formula; space group; case; method; remark; result
short-circuited Ru(0001)/wurtzite Zn₀.₆₇Mg₀.₃₃O(0001)/Ru(0001) capacitor; -; monodomain film with 8 cation planes and abrupt contacts, chemically ordered with the minority cation in zigzag chains, lattice mismatch taken up by straining the hcp Ru; PBEsol with a finer k-mesh on r²SCAN+rVV10 geometries; "the same calculation in r2SCAN+rVV10 missed its lab check; a band edge is near the Fermi level in r2SCAN+rVV10, so carriers may spill into the film; includes any change in the interface's bonding"; Δφ_Bn on switching P from pointing toward the electrode to pointing away from it -0.91 eV
amorphous In-Zn oxide (In:Zn = 5:1); -; O atom (neighbours Zn at 1.96 Å (which has 4 O), In at 2.11 Å (5 O), In at 2.19 Å (6 O), In at 2.22 Å (6 O)), defect-free, quenched sample 3; LAK ΔSCF on r²SCAN geometries; "not checked against measurements; a learned potential made the glass"; oxygen 1s core-level binding energy minus its mean value in the film without defects 0.06 eV
zinc-blende GaP; F-43m; Si on Ga's site next to Si on Ga's site, charge +1, spin 1/2, about C2v symmetry, nucleus: P with 4 Ga at 2.34 to 2.36 Å, 5.9 Å from the atom with the most spin, mean of 2 alike; DD-PBE0 on HSE06 geometries; the isotropic part lacks core polarization; "³¹P isotropic hyperfine interaction a_iso 92.7 MHz; anisotropic part of the ³¹P hyperfine tensor, (A∥ − a_iso)/2 3.95 MHz"
TiH₃Br + BH₃ → TiH₄ + BH₂Br (gas-phase ligand exchange); -; -; ωB97X-D3(BJ); -; "length of the reacting Ti–Br bond in the first reactant 2.31 Å; MBO of the reacting Ti–Br bond in reactant 1 1.13; Hirshfeld atomic charge on titanium in reactant 1 0.49 e; d(B–H) of the reacting bond in the second reactant 1.20 Å; B–H Mayer bond order in the second reactant (reacting bond) 0.98; Hirshfeld partial charge on the B atom of the second reactant 0.18 e"
cyclo[CH(SiI)CHCHCHCH]* dissociation to cyclo[CH(Si)CHCHCHCH]* + I* over the Sc/Si-terminated (010) surface of ScSi (indexed with c < a < b); -; -; harmonic transition-state theory on r²SCAN+rVV10//rev-vdW-DF2; the same calculation in rev-vdW-DF2 missed its lab check on barriers; "log10 of the forward rate coefficient in s⁻¹ at 200 °C 11.5; log10 of the forward rate coefficient in s⁻¹ at 300 °C 11.7; log10 of the forward rate coefficient in s⁻¹ at 400 °C 11.7; log10 k_b (s⁻¹ per site, unit coverages) at 300 °C -4.3"
Rh(EtCp)(cod) adsorbed on Rh(111) precovered with 5.7 CO per nm²; -; 1.57 nm² cell, cod: 1,5-cyclooctadiene; rev-vdW-DF2; this method missed its lab check on clean surfaces; "binding energy to the surface (negative if bound) -2.59 eV; adsorption energy relative to that on the clean surface (positive = destabilized) -1.02 eV"
W₂N; I4₁/amd, no. 141; -; PBEsol on rescaled r²SCAN geometries; -; bulk DOS at the Fermi level 0.529 states/(eV atom)
amorphous In-Zn oxide (In:Zn = 2:1); -; O atom (neighbours In at 2.18 Å (which has 6 O), In at 2.18 Å (5 O), In at 2.19 Å (6 O), In at 2.30 Å (6 O)), defect-free, quenched sample 1, 1 eV broadening, energy scale calibrated to ZnO's measured peak; LAK with a full core hole on r²SCAN geometries; "such values missed their lab check; a learned potential made the glass"; "leading-edge position of the O K-edge XAS at σ_abs = 0.25 Mb 531.83 eV; O K-edge XAS centroid (528–548 eV) 537.97 eV; energy of the 1st of 2 peaks in the oxygen K-edge X-ray absorption spectrum 533.7 eV; O K-edge XAS peak position (peak 2 of 2) 538.2 eV"
clean W(110); -; "C atom (bonded to 3 H and C, and to W of the surface; one of 2 alike) of intact adsorbed acetylacetone (enol), 0.88 nm⁻² coverage"; r²SCAN ΔSCF on r²SCAN+rVV10 geometries; not checked against measurements; "core-level C 1s binding-energy shift (relative to C bonded to 3 H and C in gaseous Hacac, a mean over 2 such atoms, after adding the adsorbate-free surface's work function) -1.16 eV; initial-state part of the C 1s shift (relative to C bonded to 3 H and C in gaseous Hacac, a mean over 2 such atoms, after adding the adsorbate-free surface's work function) 1.67 eV; final-state (screening) part of the C 1s shift (relative to C bonded to 3 H and C in gaseous Hacac, a mean over 2 such atoms, after adding the adsorbate-free surface's work function) -2.83 eV"
elementary step Mo((CH₃)₃CN)2(N(CH₃)₂)2(ads) → Mo(CH₃C(CH₂)(CH₃)N)((CH₃)₃CN)(N(CH₃)₂)2(ads) + H(ads) on CO-precovered Mo(110) (4.6 CO nm⁻²); -; periodic surface cell of 1.75 square nanometres; harmonic transition-state theory on RPBE//rev-vdW-DF2; may be too fast, as any rise to the separated fragments isn't counted; "log10 of the forward rate coefficient in s⁻¹ at 200 °C 4.5; log10 of the forward rate coefficient in s⁻¹ at 300 °C 6.0; log10 of the forward rate coefficient in s⁻¹ at 400 °C 7.0"
Hf₀.₅Zr₀.₅O₂ (polar orthorhombic, No. 29) doped with Y and Ta on 6.25% and 6.25% of the cation sites respectively; -; Hf₁₄Zr₁₄Y₂Ta₂O₆₄ SQS supercell, one configuration, matched to the polar phase's (001) plane at 0% biaxial strain, own lowest-energy orientation; HSE06 on r²SCAN+rVV10 geometries; not checked against measurements; ΔE relative to the polar Pca2_1 film 0.0 meV per formula unit
amorphous SiO₂ film on amorphous InGaZnO₄; -; "O atom (bonded to 2 Si at 1.79 to 1.91 Å and 1 In at 2.19 Å; 2.4 Å from the defect's centre; 0.4 Å into the amorphous SiO2 from the interface) at interstitial O (charge -2; 1.6 Å into the amorphous SiO2 from the interface) in a stack"; HSE06; "one small model of the interface; includes a wider rearrangement of the stack; atoms move off their sites"; net charge on O from ground-state IAO population analysis -0.93 e
NiGe; Pnma, no. 62; MnP prototype, b < a < c setting, pure shear stress on (010) along [001], other strains free to relax; r2SCAN; -; ΔV/V_0 at shear strain γ = 10.5% 1.1 %
monoclinic ZrO₂; -; O monovacancy adjacent to Ti on the Zr site (V_O–Ti_Zr), most stable geometry for each charge state; HSE06; not checked against measurements; "formation enthalpy change ΔH_f of the defect (q = +2, E_F = E_VBM) at -1.5% hydrostatic volumetric strain -101 meV; formation enthalpy change ΔH_f of the defect (q = +2, E_F = E_VBM) at +1.5% hydrostatic volumetric strain 62 meV; ΔE_form (-2% biaxial strain, (001) plane, q = +2, E_F at VBM) -399 meV; ΔE_form (+2% biaxial strain, (001) plane, q = +2, E_F at VBM) 147 meV; change in defect formation energy at -1% strain under uniaxial stress along [100], charge state +2, Fermi level at the VBM -62 meV; change in defect formation energy at +1% strain under uniaxial stress along [100], charge state +2, Fermi level at the VBM 56 meV"
hexagonal La₂O₃; -; H interstitial adjacent to Sr on the La site (Hᵢ–Sr_La), most stable geometry for each charge state; DD-r²SCAN; "the pair may not be bound; not checked against measurements"; "(0/2-) defect level above the top of the valence band 3.94 eV; dε(0/-2)/dP, referenced to the VBM 4 meV/GPa; pressure coefficient of the energy separation from the (0/-2) level up to the CBM -1 meV/GPa"
gas-phase dissociative electron attachment e⁻ + P(OH)(OiPr)2 → P(OH)(OiPr) + OiPr⁻; -; -; PBE0-D3(BJ)//ωB97X-D3(BJ); not checked against measurements; thermochemical threshold E_th(0 K) 2.21 eV